Simulation summary

Calculations on H2O adsorbed on Si(111), with one CH3 on each top Si atom (coverage 0.87 per nm², intact) with r²SCAN+rVV10 (remark: not checked against measurements) yield an adsorption energy (negative if bound) of -0.13 eV.
Calculations on Fe(CO)5/hydroxylated α-Al2O3(0001), bridging OH density 15.3 nm⁻² (adsorbed without dissociation, 0.73/nm²) with ωB97M-V//r²SCAN+rVV10 (remark: not checked against measurements) yield an adsorption energy (negative if bound) of -0.65 eV.
With HSE06-D3//r²SCAN+rVV10, we obtain for atomic N adsorbed on fluorinated bixbyite Y2O3(111), with 3.1 bridging F per nm² (adsorbate loading of 0.52 per nm²) (remark: not checked against measurements; a bond of the surface opens) an adsorption energy (negative if bound) of -1.90 eV and an adsorption energy (against half a free N2 molecule) of 3.00 eV.
Calculations on SiH2I2 on fully dehydroxylated α-quartz SiO2(0001), closed by siloxane bridges (adsorbed without dissociation, 0.70/nm²) with ωB97M-V//r²SCAN+rVV10 (remark: not checked against measurements) yield an adsorption energy (negative if bound) of -0.36 eV.
Calculations on SiI(CH3)3 adsorbed on Cu(111) with optB88-vdW//rev-vdW-DF2 (remark: the same calculation in rev-vdW-DF2 missed its lab check) yield an adsorption energy (negative if bound) of -0.78 eV and a formation energy (against CH4(g), SiH4(g), HI(g) and H2(g)) of -1.01 eV.
With RPA@PBEsol//r²SCAN+rVV10, we obtain for AlMe2Cl adsorbed on bare monoclinic HfO2(-111) (adsorbed without dissociation, 0.76/nm²) (remark: not checked against measurements; counts from the monomer, though the vapour can be largely dimers) an adsorption energy (negative if bound) of -2.68 eV.
With r²SCAN+rVV10, we obtain for MgCp2 adsorbed on bare Pt(111) (coverage 0.94 per nm², intact) (remark: this method missed its lab check; partly dissociated, with a bond stretched by over 18%) an adsorption energy (negative if bound) of -2.58 eV.
With r²SCAN+rVV10//rev-vdW-DF2, we obtain for Ni(iPr-dad)2 adsorbed on Ni/Si-terminated NiSi(111) (iPr-dad: 1,4-diisopropyl-1,4-diazabutadiene) (remark: the same calculation in rev-vdW-DF2 missed its lab check) an adsorption energy (negative if bound) of -2.09 eV and a formation energy (against Ni(s), CH4(g), NH3(g) and H2(g)) of 15.79 eV.
Calculations on NH on Ru(0001)-(1×1)-H with H in fcc hollow sites (adsorbed without dissociation, 0.99/nm²) with RPBE (remark: not checked against measurements; at best metastable, as a reacted form is lower in r2SCAN+rVV10; a bond of the surface opens) yield an adsorption energy (negative if bound) of -3.42 eV.
Calculations on CF2 on an initially clean (111) surface of Cu2O (adsorbed without dissociation, 0.81/nm²) with ωB97M-V//r²SCAN+rVV10 (remark: not checked against measurements; at best metastable, as a reacted form is lower in r2SCAN+rVV10) yield an adsorption energy (negative if bound) of -1.32 eV.
With r²SCAN+rVV10, we obtain for octafluorocyclobutane adsorbed on a free monolayer of MoS2 (coverage 0.72 per nm², intact) (remark: not checked against measurements) an adsorption energy (negative if bound) of -0.34 eV.
Calculations on NH-precovered Rh(111) (3.8 NH per nm²) with adsorbed Rh(CH2CHCH2)3 (1.57 nm² surface supercell) with r²SCAN+rVV10//rev-vdW-DF2 (remark: the same calculation in rev-vdW-DF2 missed its lab check on clean surfaces; the slab's lower magnetic state isn't used) yield an adsorption energy (negative if bound) of -1.31 eV.
Calculations on SiH2F2/Mo(111) with r²SCAN+rVV10//rev-vdW-DF2 (remark: the same calculation in rev-vdW-DF2 missed its lab check; some starts fell apart, so it may be short-lived) yield an adsorption energy (negative if bound) of -1.73 eV and a formation energy (against HF(g), SiH4(g) and H2(g)) of -4.34 eV.
Calculations on C2H4_ad on the Al3Sc(111) facet terminated by both Al and Sc and already bearing N adatoms at an areal density of 13.8 nm⁻² (1.16 nm² surface supercell) with optB88-vdW//rev-vdW-DF2 (remark: the same calculation in rev-vdW-DF2 missed its lab check on clean surfaces; the surface itself rearranges; the layer rearranges into a lower form than its reference; the layer is metastable) yield an adsorption energy (negative if bound) of -1.58 eV and a change in adsorption energy from the clean surface (positive if weaker) of -0.62 eV.
With rev-vdW-DF2, we obtain for W(CO)6 on O-terminated TiN(111), with 1 ML O in the next-layer N sites and 1/3 of the O atoms capped by H (adsorbed without dissociation, 1.08/nm²) (remark: not checked against measurements; an idealized termination) an adsorption energy (negative if bound) of -0.46 eV.
Calculations on adsorbed NH3 on a bare β-Si3N4 (0001) surface (adsorbed without dissociation, 0.67/nm²) with CCSD(T)-corrected RPA+rSE//r²SCAN+rVV10 (remark: not checked against measurements; the surface is metastable, as it has a lower form) yield an adsorption energy (negative if bound) of -2.89 eV.